| Crystal | Symmetry | Method | Result |
|---|---|---|---|
| Cu<sub>2</sub>PtSc<sub>2</sub> | Immm, #71 | r²SCAN | ρλ along the worst axis 17.8 ×10⁻¹⁶ Ω m² |
| MnZnKCl<sub>5</sub> | C2/c, #15 | r²SCAN+U+rVV10 | average electron effective mass 0.55 mₑ |